Simulation summary

When an O atom (neighbours Ga at 1.91 Å (which has 4 O), Ga at 1.98 Å (4 O), In at 2.23 Å (5 O), In at 2.27 Å (5 O)) in a-InGaO (In:Ga = 3:1) (non-defective cell, melt-quench realization 1) is calculated with DFT-r2SCAN (remark: not checked against measurements; a learned potential made the glass), the initial-state O 1s binding-energy shift (relative to its element's mean in the defect-free film) is 0.92 eV.

When monoclinic (P21/c) ZrO2 with Ba on 3.12% of the cation sites and compensating vacancies on 1.56% of the O sites (stress-free, one quasi-random Zr31BaO63 cell) is calculated with DFT-r2SCAN (remark: not checked against measurements), the energy relative to the polar Pca21 phase is -34.9 meV per formula unit.

When an O atom (bonded to 2 In, 1 Ga and 1 Zn; 3.86 Å from the defect) (the higher in coupling of 2 such) at interstitial H (charge +1; as a hydroxyl; nearest metals Ga at 2.3 Å, Ga at 2.4 Å, In at 2.6 Å, Ga at 3.0 Å and Ga at 3.0 Å) in amorphous InGaZnO4 cooled from the melt at 3 K/ps is calculated with LAK on r2SCAN geometries (remark: such values missed their lab check; a learned potential made the glass; the sign means little, as η is near 1), the quadrupole coupling C_Q of ¹⁷O is 2.29 MHz.

When an unsupported 7-cation-layer (011) slab cleaved from ferroelectric o-ZrO2 (Pca21) (polar axis: c, adsorbates: none) is calculated with r2SCAN on r2SCAN+rVV10 geometries (remark: not checked against measurements; includes the effect of the field from its faces' net charge; it may have no barrier to the lower form; only metastable), the excess energy per surface area (mean of both faces, relative to the crystal) is 1.709 J/m² and the energy relative to the bulk monoclinic (P21/c) phase is 626.6 meV per cation.

We ran DFT-r2SCAN on a Ga atom (neighbours O at 1.84, 1.88, 1.99, 1.99 and 2.05 Å; nearest metal Ga at 2.78 Å; 4.8 Å from the defect) at an O vacancy (charge +1; the missing O was bonded to 3 Ga; nearest metals Ga at 1.8 Å, Ga at 1.8 Å, Ga at 2.0 Å, Ga at 3.3 Å and Ga at 3.5 Å) in a-InGaO (In:Ga = 1:5) (remark: a learned potential made the glass; this form is never the stable one in HSE06) and found that its net s spin on the atom (in its PAW sphere) is 0.002 electrons, its net p spin on the atom (in its PAW sphere) is 0.003 electrons and its net d spin on the atom (in its PAW sphere) is 0.002 electrons.

When the reaction MeSO3H → O3SMe* + H* (by O-H scission; MeSO3H = methanesulfonic acid) on bare Cu(111) (0.88 nm² cell) is calculated with rev-vdW-DF2//r2SCAN+rVV10 (remark: r2SCAN+rVV10 missed its lab check on barriers), the activation barrier (from the adsorbed state) is 0.45 eV and the transition-state energy (relative to the separated reactants) is -0.05 eV.

When a pair made of substitutional N on the O site and a H interstitial defect in hexagonal lanthana (charge 0, at a 6-fold site of O, C3v symmetry, local vibrational mode: the 2nd highest of 2, a bend or wag of H across its bond to N, 2-fold degenerate) is calculated with DFT-r2SCAN, the share of the mode's kinetic energy (on the defect's H) is 0.98.

When a neutral Cl atom interacting with a neutral Fe atom in vacuum (energies in the center-of-mass system, classical scattering by the repulsive branch of the lowest state identified) is calculated with scalar-relativistic CCSD(T) (remark: not checked against measurements; less sure, as one determinant describes the pair poorly), the momentum-transfer cross section (at 100 eV) is 3.00 Å², the momentum-transfer cross section (at 300 eV) is 1.79 Å², the momentum-transfer cross section (at 1000 eV) is 0.928 Å² and the momentum-transfer cross section (at 3000 eV) is 0.435 Å².

When substitutional Cu on the Si site in orthorhombic disilicon dinitride oxide in Cmc2_1, orthorhombic (charge -1, spin 1, about C1 symmetry, nucleus: Si with 1 O at 1.64 Å and 3 N at 1.69 to 1.74 Å, 3.08 Å from the atom with the most spin) is calculated with PBEsol on HSE06 geometries (remark: the isotropic part lacks core polarization), the isotropic ²⁹Si hyperfine coupling a is -3.71 MHz and the axial ²⁹Si hyperfine coupling b (A∥ = a + 2b) is -0.89 MHz.

We ran detailed balance with unit sticking on rev-vdW-DF2 on SiHCl3* on the Si-terminated hexagonal MoSi2(10-11) surface (remark: this method missed its lab check on binding energies) and found that its log10 of the desorption rate constant in s⁻¹ (200 °C) is 12.1, its log10 of the desorption rate constant in s⁻¹ (300 °C) is 12.7 and its log10 of the desorption rate constant in s⁻¹ (400 °C) is 13.0.

When a Br atom (bonded to Zr; one of 4 alike) of intact adsorbed ZrBr4 on α-cristobalite SiO2(101) with 4.9 single silanols per nm² (coverage 0.61 per nm²) is calculated with r2SCAN ΔSCF on r2SCAN+rVV10 geometries (remark: its lab check passed, but had no case like this), the core-level Br 3d5/2 binding energy (from the vacuum level of the adsorbate-free surface, calibrated to one measured line) is 74.63 eV.

When the etch step (*Ge)(*Si)SiF2 + HF(g) + H2O(g) → (*Si)SiF3 + *GeH + H2O(g) (HF breaking the Si-Ge back bond, with H2O as the proton's relay; once the site has reacted with 1 HF) on H-terminated Si0.5Ge0.5(100)-(2×1) surface with one H per dimer atom (initial bonded neighbors of one Si at the site: F 1.60 Å, F 1.60 Å, Si 2.35 Å, Ge 2.38 Å, 1.22 nm² slab cell) is calculated with r2SCAN+rVV10 (remark: one random arrangement of the alloy), the length of the new Si-F bond in the product is 1.58 Å and the length of the new Ge-H bond in the product is 1.54 Å.

When an unsupported 8-cation-layer (011) slab cleaved from ferroelectric o-Hf0.5Zr0.5O2 (Pca21) (polar c axis, alternating Hf and Zr planes, 1×2 supercell, 1 F⁻ adsorbed on the positive surface and 1 O replaced by F on the negative surface per 75 Å² cell) is calculated with r2SCAN+rVV10 (remark: not checked against measurements; includes the effect of the field from its faces' net charge), the excess stress per face along the cell's 5.25 Å edge (positive if tensile) is -0.62 N/m, the excess stress per face perpendicular to the cell's 5.25 Å edge (positive if tensile) is 2.99 N/m and the magnitude of the shear excess stress per face along the cell's 5.25 Å edge is 1.27 N/m.

We ran ωB97M-V//ωB97X-D3(BJ) on the gas-phase reaction MoF2(NH2)⁻ → MoF(NH2)⁻ + F (remark: not checked against measurements; a ground state's spin is unsure) and found that its dissociation energy at 0 K is 5.47 eV.

When an excess carbon atom in a-TaN (in one cell, at the highest saddle of the easiest endless path, with nearby atoms N 1.37, Ta 2.04, Ta 2.26, Ta 2.27 Å away, without zero-point energy) is calculated with RPBE on rescaled r2SCAN geometries (remark: not checked against measurements; for H in metallic glasses such barriers are mostly above the measured ones; a learned potential made the glass), the activation energy of permeation (per atom, from diamond) is 3.34 eV and the activation energy of diffusion is 3.44 eV.

When the F-loss channel forming NbCl4⁻ in DEA to gaseous NbFCl4 is calculated with r2SCAN-D4//ωB97X-D3(BJ) (remark: not checked against measurements), the thermochemical threshold energy at 0 K is 2.34 eV.